Calculated properties

- zirconium titanium sulfide (Zr$_3$TiS$_8$) in No. 166, at 1 GPa: HSE06+D3 theoretical smallest direct gap 1.228 eV
- C$_{20}$H$_{16}$Br$_2$ in No. 2: HSE06+D3 theoretical smallest direct gap 4.338 eV
- BaSrYVO$_6$ in No. 82: LDA+U theoretical smallest direct gap 1.801 eV
- In$_2$GeS$_5$ in No. 1: hybrid DFT (HSE06) theoretical smallest direct gap 2.753 eV, hole mass (harmonic mean over directions) 0.847 m_e
- Hg2Cd5S4Se3 in R3m: N12 (remark: doubtful: the gap is so narrow that the bands may be crossed or inverted) theoretical smallest direct gap 0.137 eV
- gallium indium nitride (Ga$_5$InN$_6$) in No. 10: HSEsol theoretical smallest direct gap 1.804 eV
- spinel zinc gallate in No. 227: DFT-PBEsol theoretical smallest direct gap 2.713 eV
- Rb2SbSeCl5 in I4mm: hybrid DFT (HSE06) theoretical smallest direct gap 1.188 eV, median energy of the optical transitions 8.842 eV